DFT (r2SCAN) predicts that IrLu5Sb2 (space group I4/mcm, no. 140) has a net spin moment of 0.00 μB per atom.
DFT (r2SCAN) predicts that B20 nickel monosilicide (space group P213, no. 198) has a ρ_calc of 6.48 g/cm3, a ΔE vs. competing phases of 108 meV/atom, a cohesive energy per atom of 5.03 eV atom⁻¹ and a Fermi-level density of states of 0.30 per eV per atom. As measured, NiSi (B31 (MnP type), Pnma) has a density of 5.86 g/cm³.